DFT results

[r2SCAN molecular dynamics] α-quartz SiO2(0001) with 9.7 geminal silanols per nm², after 6.3 exchanges per nm² of OH for Cl, one impact of a neutral 50 eV Ar atom, incident along the normal, on a line that passes 1.52 Å from Cl 0.7 Å above the top and 1.33 Å from O 2.2 Å below the top, slab at 0 K, depths below the host's highest atom, negative above it (remark: the total energy wasn't well conserved; one trajectory, not a mean): projectile kinetic energy Ek at time 0.8 fs = 50.01 eV, projectile kinetic energy Ek at time 5 fs = 49.95 eV, projectile kinetic energy Ek at time 9.2 fs = 49.41 eV, projectile kinetic energy Ek at time 13.4 fs = 46.81 eV, projectile kinetic energy Ek at time 17.7 fs = 41.12 eV, projectile kinetic energy Ek at time 22.2 fs = 37.75 eV
[r2SCAN molecular dynamics] Mo(110), with half a layer of O in threefold hollows (2×1), one impact of a neutral 50 eV Ar atom, incident along the normal, aimed at a point 0.1 Å from the highest atom, which is O, on a line that passes 0.10 Å from O 1.1 Å above the top and 1.65 Å from Mo at the top, slab at 0 K, depths below the host's highest atom, negative above it (remark: one trajectory, not a mean): projectile kinetic energy Ek at time 36.9 fs = 0.34 eV, projectile kinetic energy Ek at time 70.3 fs = 1.33 eV, projectile kinetic energy Ek at time 93.5 fs = 1.61 eV, projectile kinetic energy Ek at time 115.3 fs = 1.69 eV, projectile kinetic energy Ek at time 138.9 fs = 1.68 eV